DFT results

ordered Hf₀.₅Zr₀.₅O₂ in P2₁/c, under +3.38% shear between [001] and [010] by DFT (LDA) → mean distance to the nearest neighbour 2.058 Å, shortest distance from Hf to its first shell of neighbours 2.040 Å, longest distance from Hf to its first shell of neighbours 2.091 Å
perovskite AlNSc₃, lattice parameters set to Sc₃InN values by DFT (LDA) → mean distance to the nearest neighbour 2.365 Å, mean distance from the Al site to its 12 nearest neighbours 3.089 Å
LiGaTe2 in R-3m, on the lattice of InGaTe2 by DFT-PBE → mean distance to the nearest neighbour 3.002 Å, mean distance from the Li site to its 6 nearest neighbours 3.141 Å
CuAl5 in P-3m1, on the lattice of TiAl5 by DFT-PBEsol → mean distance to the nearest neighbour 2.743 Å, mean distance from the Cu site to its 12 nearest neighbours 2.743 Å
RuNbO4 in Cmmm, on the lattice of TaNbO4 by DFT-PBEsol → mean distance to the nearest neighbour 2.027 Å, mean distance from the Ru site to its 6 nearest neighbours 2.048 Å
Tl2SnTe3 in C2/m, +2.4% biaxial strain in the (001) plane, other dimensions held by rev-vdW-DF2 → mean distance to the nearest neighbour 3.010 Å, shortest distance from Te to its first shell of neighbours 2.766 Å, longest distance from Te to its first shell of neighbours 2.875 Å
AlO₃V in R3̄, (0001)-plane biaxial strain: -4.5%, cell clamped out of plane by DFT-PBEsol → mean distance to the nearest neighbour 1.822 Å, shortest distance from V to its first shell of neighbours 1.929 Å, longest distance from V to its first shell of neighbours 1.987 Å
Fe₇W in Im3̄m, under +1.5% shear between [110] and [001] by DFT-PBEsol → mean distance to the nearest neighbour 2.453 Å, shortest distance from W to its first shell of neighbours 2.453 Å, longest distance from W to its first shell of neighbours 2.488 Å
BaCa₂O₉Ti₃ in Cmmm, (100)-plane biaxial strain: +1.5%, cell clamped out of plane by DFT-PBEsol → mean distance to the nearest neighbour 2.105 Å, shortest distance from Ti to its first shell of neighbours 1.938 Å, longest distance from Ti to its first shell of neighbours 1.977 Å
Ba₃S₆Y₂ in I4/mmm, under +1.12% shear between [100] and [001] by DFT-PBEsol → mean distance to the nearest neighbour 2.707 Å, shortest distance from S to its first shell of neighbours 2.506 Å, longest distance from S to its first shell of neighbours 2.614 Å
O₃TiZn in R3̄, lattice parameters set to CdTiO₃ values by DFT-PBEsol → mean distance to the nearest neighbour 1.924 Å, mean distance from the Zn site to its 6 nearest neighbours 2.335 Å
S₅Se₃SnW₃ in P3m1, uniaxially strained by -4.5% along [112̄0], zero transverse strain by PBE+D3(BJ) → mean distance to the nearest neighbour 2.482 Å, shortest distance from W to its first shell of neighbours 2.403 Å, longest distance from W to its first shell of neighbours 2.536 Å
ordered Ga₀.₅Al₀.₅As₀.₅Sb₀.₅ in R3m, (0001)-plane biaxial strain: +1.6%, cell clamped out of plane by DFT-PBE → mean distance to the nearest neighbour 2.564 Å, shortest distance from Ga to its first shell of neighbours 2.509 Å, longest distance from Ga to its first shell of neighbours 2.655 Å
CaO₆PbTi₂ in P4/mmm, lattice parameters set to PbCaZr₂O₆ values by DFT-r2SCAN → mean distance to the nearest neighbour 2.217 Å, mean distance from the Ti site to its 6 nearest neighbours 2.067 Å
Ca2SeTe in R-3m, -3% biaxial strain in the (10-10) plane, other dimensions held by DFT-PBE → mean distance to the nearest neighbour 2.980 Å, shortest distance from Ca to its first shell of neighbours 2.945 Å, longest distance from Ca to its first shell of neighbours 3.122 Å
wurtzite InN in P63mc, +1.5% biaxial strain in the (0001) plane, other dimensions held by DFT-PBEsol → mean distance to the nearest neighbour 2.176 Å, shortest distance from N to its first shell of neighbours 2.176 Å, longest distance from N to its first shell of neighbours 2.179 Å
OPb₂S in R3̄m, lattice parameters set to Ba₂OS values by DFT-PBEsol → mean distance to the nearest neighbour 2.887 Å, mean distance from the Pb site to its 6 nearest neighbours 2.954 Å
Al₈C₃Si₃ in Cm, (001)-plane biaxial strain: +2%, cell clamped out of plane by DFT-PBE → mean distance to the nearest neighbour 2.175 Å, shortest distance from C to its first shell of neighbours 1.970 Å, longest distance from C to its first shell of neighbours 2.194 Å
ordered LiTa₀.₅Nb₀.₅O₃ in R3, under +2.4% shear between [0001] and [11̄00] by DFT-PBE → mean distance to the nearest neighbour 1.956 Å, shortest distance from O to its first shell of neighbours 1.898 Å, longest distance from O to its first shell of neighbours 2.411 Å
ZrS2, sheet by DFT-PBE → mean distance to the nearest neighbour 2.574 Å, height between the outermost atoms 2.900 Å, lattice constant a 3.684 Å, mean distance from the Zr site to its 6 nearest neighbours 2.574 Å
N₂OTi₂ in Cmc2₁, under +3.6% shear between [100] and [001] by DFT-PBE → mean distance to the nearest neighbour 1.859 Å, shortest distance from Ti to its first shell of neighbours 1.825 Å, longest distance from Ti to its first shell of neighbours 1.934 Å
MoSeTe in R3m, +6.75% shear strain between [1-100] and [11-20] by PBE+D3(BJ) → mean distance to the nearest neighbour 2.575 Å, shortest distance from Te to its first shell of neighbours 2.687 Å, longest distance from Te to its first shell of neighbours 2.735 Å
YGaSb2 in C2221, on the lattice of LaGaSb2 by DFT-PBEsol → mean distance to the nearest neighbour 2.922 Å, mean distance from the Y site to its 10 nearest neighbours 3.311 Å
O₆TiY₃ in P6̄2m, (0001)-plane biaxial strain: +2.25%, cell clamped out of plane by DFT-r2SCAN → mean distance to the nearest neighbour 2.083 Å, shortest distance from Ti to its first shell of neighbours 1.906 Å, longest distance from Ti to its first shell of neighbours 2.118 Å
ordered Mo₀.₅W₀.₅O₃ in P4mm, uniaxially strained by +3% along [100], zero transverse strain by DFT-PBEsol → mean distance to the nearest neighbour 1.819 Å, longest distance from O to its first shell of neighbours 1.917 Å
Ba₂NbO₆Ti in P4/mmm, uniaxially strained by +2% along [100], zero transverse strain by DFT-PBE → mean distance to the nearest neighbour 2.205 Å, shortest distance from Ti to its first shell of neighbours 2.043 Å, longest distance from Ti to its first shell of neighbours 2.084 Å
YPt4B in P6/mmm, on the lattice of YNi4B by DFT-PBEsol → mean distance to the nearest neighbour 2.218 Å, mean distance from the Pt site to its first shell of neighbours 2.238 Å
As₄Si₃ in P4̄3m, lattice parameters set to Ge₃As₄ values by DFT-PBE → mean distance to the nearest neighbour 2.477 Å, mean distance from the Si site to its 4 nearest neighbours 2.477 Å
ordered Ta₀.₂₅Nb₀.₇₅O₂ in C2/m, uniaxially strained by +2% along [100], zero transverse strain by DFT-PBE → mean distance to the nearest neighbour 2.048 Å, shortest distance from O to its first shell of neighbours 2.036 Å, longest distance from O to its first shell of neighbours 2.101 Å
Ni₃Pb₂Zn₃ in Pmm2, lattice parameters set to Ni₃Zn₃Sn₂ values by DFT-PBE → mean distance to the nearest neighbour 2.509 Å, mean distance from the Pb site to its 12 nearest neighbours 2.846 Å
Al₂GaN₄Y in P3m1, lattice parameters set to InGaAl₂N₄ values by DFT-PBE → mean distance to the nearest neighbour 1.940 Å, mean distance from the Y site to its 4 nearest neighbours 2.161 Å
O₂PbSn, two-dimensional crystal, uniaxially strained by -1.5% along a shortest lattice vector by DFT-PBEsol → mean distance to the nearest neighbour 2.249 Å, height between the outermost atoms 2.381 Å, shortest distance from O to its first shell of neighbours 2.231 Å, longest distance from O to its first shell of neighbours 2.302 Å, transverse strain in the plane 1.556 %